Crystal; Space group; System; Functional; Remark; Result
trigonal AlSn3Sb3; P-3m1; -; r2SCAN+rVV10; -; volume 32.9 Å³/atom
orthorhombic Mn2Al9; Amm2; -; r2SCAN+DMFT at 600 K with a fixed double counting; -; spectral weight on magnetic ions normalised to the total at the poorer edge of the DMFT energy gap, assigned 0 if there is no gap or a broad band sets it 0.00 %
La2Mo2O9; P1; -; r²SCAN; -; volume 14.3 Å³/atom
monoclinic LiCr5Si8O24; C2; -; r2SCAN+U+rVV10; the magnetic order is undecided; net magnetic moment μ 0.39 μB/atom
tetragonal Ca3ScPS3; P4/mmm; -; HSE; -; calculated energy gap 0.80 eV
triclinic Sc3Sn4B; P-1; -; r²SCAN; -; volume 21.0 Å³/atom
BiOsO4; Cmcm; -; r²SCAN; -; "shear modulus μ 61 GPa; Young modulus 160 GPa"
cubic HfCuIn; F-43m; -; GGA-PBEsol; -; volume 19.1 Å³/atom
hexagonal Al2SnSi2; P63/mmc; -; r²SCAN; -; volume 23.7 Å³/atom
tetragonal Ti4Cr2AlSn; P-4m2; double counting: fixed, bands: pbesol, kelvin: 600; PBEsol+DMFT at 600 K with a fixed double counting, paramagnetic; -; "Eg (DMFT, paramagnetic) 0.0 eV; DMFT mass enhancement 1.94; electronic specific heat coefficient γ per formula unit from dynamical mean-field theory 54.8 mJ/(mol K²); maximum persistent local moment μ_loc (one Cartesian component, paramagnetic DMFT) 1.26 μB; maximum DMFT instantaneous local moment √⟨m_z²⟩ 2.50 μB"
triclinic GeIrO3; P-1; -; r²SCAN; -; "mass per unit volume 10.09 g cm⁻³; energy above the lowest-energy combination of other phases 129 meV per atom; E_coh per atom 5.15 eV atom⁻¹; density of states at the Fermi energy 0.25 per eV per atom"
tetragonal MnPd4Ag; P4/mmm; -; GGA-PBEsol; -; bulk modulus 172 GPa
LuSc3O6; Ia-3; -; r²SCAN; -; enthalpy of formation -3.84 eV atom⁻¹
Be6Al2O9; P-31m; -; r²SCAN; -; volume 7.5 Å³/atom
orthorhombic HfTaBC; Cmcm; -; r²SCAN; -; volume 12.0 Å³/atom
monoclinic YH2IO6; P21/c; -; r2SCAN+rVV10; -; "shear modulus μ 55 GPa; Young modulus 126 GPa"